Simulation summary

Crystal; Space group; Case; Functional; Remark; Result
YRh5SnP2 (yttrium rhodium tin phosphide); P4/mmm; -; LDA; -; density of states within about 0.4 eV of the Fermi level 0.424 states/eV per atom
Mg3Y2Cu; R-3m; neutral Mg-on-Cu antisite, 24-atom cell; LDA+SOC; -; density of states within about 0.4 eV of the Fermi level 1.030 states/eV per atom
FeCo2Al8 intermetallic; Immm; -; GGA-PBEsol; not the ground state; "density of states within about 0.4 eV of the Fermi level 0.327 states/eV per atom; spin polarisation near the Fermi level -0.86 %; largest spin moment on one atom 0.836 μB"
TaWSi (tantalum tungsten silicide); Pnma; Nb_Ta defect, 1 in 8; MS0; -; density of states within about 0.4 eV of the Fermi level 0.585 states/eV per atom
Sr2Ir3AgGa4 intermetallic; C222; Si_Ga defect (site 3 of 3), 1 in 12; GGA-PBEsol; -; density of states within about 0.4 eV of the Fermi level 0.473 states/eV per atom
Co2AlSi2 (cobalt aluminum silicide); P-3m1; Mn_Co defect, 1 in 12; GGA-PBEsol; -; density of states within about 0.4 eV of the Fermi level 0.448 states/eV per atom
NbSiSe; P4/nmm; neutral Vac_Nb defect, 48-atom cell; HSEsol; -; density of states within about 0.4 eV of the Fermi level 0.285 states/eV per atom
TaW4N5 (tantalum tungsten nitride); Cm; -; optB88-vdW; -; density of states within about 0.4 eV of the Fermi level 0.466 states/eV per atom
Zr10Ga3Bi3 intermetallic; P-62m; -; r2SCAN+SOC; -; density of states within about 0.4 eV of the Fermi level 0.591 states/eV per atom
CaIrGa3 intermetallic; I4mm; neutral Vac_Ga defect (8-fold site), 25-atom cell; r²SCAN; -; density of states within about 0.4 eV of the Fermi level 0.460 states/eV per atom
NbIn intermetallic; I4/mmm; neutral Vac_Nb defect, 24-atom cell; HSE; -; density of states within about 0.4 eV of the Fermi level 0.488 states/eV per atom
PdSnF6 (palladium tin fluoride); P-31c; -; LDA; doubtful: the average over energy may be far from the value at the Fermi level itself, and can even change the other way; density of states within about 0.4 eV of the Fermi level 0.615 states/eV per atom
RuPtO4 (ruthenium platinum oxide); P21/c; neutral Vac_O defect (next to 2 Pt and 1 Ru), 24-atom cell; optB88-vdW; -; density of states within about 0.4 eV of the Fermi level 0.530 states/eV per atom
Ti3AgCu4 intermetallic; Pmm2; neutral Vac_Cu defect (next to 4 Ag, 6 Cu and 2 Ti), 32-atom cell; r²SCAN; -; density of states within about 0.4 eV of the Fermi level 0.788 states/eV per atom
Ti5RuFe4 intermetallic; P4/mmm; Hf_Ti defect (site 1 of 3), 1 in 20; MS-B86bl; -; density of states within about 0.4 eV of the Fermi level 0.306 states/eV per atom
CaNb2Ru3 intermetallic; P4/mmm; -; GGA-PBEsol; -; "density of states within about 0.4 eV of the Fermi level 0.629 states/eV per atom; shear modulus (Hill average) 74.24 GPa; Young's modulus (Hill average) 191.3 GPa; elastic constant C11 306.5 GPa; elastic constant C12 100.8 GPa; elastic constant C13 89.08 GPa"
Ti3Co2Si3 (titanium cobalt silicide); Cmcm; -; AM05; -; density of states within about 0.4 eV of the Fermi level 0.801 states/eV per atom
D022 vanadium trialuminide; I4/mmm; -; HSE; doubtful: the average over energy may be far from the value at the Fermi level itself, and can even change the other way; density of states within about 0.4 eV of the Fermi level 0.185 states/eV per atom
Ba3Sr3Ca intermetallic; P63/m; Na_Ca defect, 16.7% Na; GGA-PBEsol; -; density of states within about 0.4 eV of the Fermi level 1.481 states/eV per atom
Hf4Zr3C2N5; I4mm; P_N defect (site 5 of 5), 20% P; r2SCAN+SOC; -; density of states within about 0.4 eV of the Fermi level 0.277 states/eV per atom
MnPd4Ni4 intermetallic; I4/mmm; -; GGA-PBEsol; doubtful: the average over energy may be far from the value at the Fermi level itself, and can even change the other way; "density of states within about 0.4 eV of the Fermi level 1.337 states/eV per atom; spin polarisation near the Fermi level -19.28 %"
Y4CNSe2; P2/m; neutral Y_i defect, 32-atom cell; HSE; -; density of states within about 0.4 eV of the Fermi level 0.238 states/eV per atom
Sr4MoVO8 (strontium molybdenum vanadium oxide); Cmmm; neutral Va_O defect (next to 1 V), 28-atom cell; r2SCAN+D3(BJ)-ATM; -; "density of states within about 0.4 eV of the Fermi level 0.235 states/eV per atom; spin polarisation near the Fermi level 76.01 %; net spin moment of the cell 5.677 μB; largest spin moment on one atom 1.323 μB"
Zr2TaS6 (zirconium tantalum sulfide); -; neutral Vac_Zr defect in a sheet, 27-atom cell; GGA-PBEsol; doubtful; density of states within about 0.4 eV of the Fermi level 0.340 states/eV per atom
ScAuGa intermetallic; P63/mmc; -; HSE; -; density of states within about 0.4 eV of the Fermi level 0.378 states/eV per atom
Y3Pd12Ag; P4/mmm; -; TM; -; density of states within about 0.4 eV of the Fermi level 0.708 states/eV per atom
Zr3NbAl2C2 (zirconium niobium aluminum carbide); P3m1; neutral Zr_Nb defect, 32-atom cell; GGA-PBEsol; -; density of states within about 0.4 eV of the Fermi level 0.408 states/eV per atom
Fe3As; Pm-3n; neutral Fe-on-As antisite, 32-atom cell; GGA-PBEsol; -; "density of states within about 0.4 eV of the Fermi level 0.755 states/eV per atom; spin polarisation near the Fermi level -21.04 %; net spin moment of the cell 56.97 μB; largest spin moment on one atom 2.530 μB"
ordered TaPtSi0.25Ge0.75; Cm; -; r²SCAN; -; "density of states within about 0.4 eV of the Fermi level 0.331 states/eV per atom; shear modulus (Hill average) 79.40 GPa; Young's modulus (Hill average) 210.3 GPa; energy of mixing from TaPtGe and TaPtSi in the P21/m structure 5.669 meV/atom; Poisson's ratio (Hill average) 0.324; longitudinal speed of sound in a polycrystal 4.489 km/s"
TaPtS2Se2; P3m1; Nb_Ta defect, 1 in 4; r2SCAN+rVV10; -; density of states within about 0.4 eV of the Fermi level 0.301 states/eV per atom
ZrCuSiP; P4/nmm; Zn_Cu defect, 1 in 8; WC; -; density of states within about 0.4 eV of the Fermi level 0.230 states/eV per atom
Cu2C3S3; P-1; Si_C defect (site 3 of 3), 16.7% Si; LDA; -; density of states within about 0.4 eV of the Fermi level 0.258 states/eV per atom